Crystal  Case  Functional  net magnetization [μ_B/atom]
FeNi  (001) surface slab, about 9 Å thick ({10-10} on the underlying hexagonal axes)  r2SCAN  1.8
(110) B2 MnNi surface  16.3 Å film  PBEsol  2.2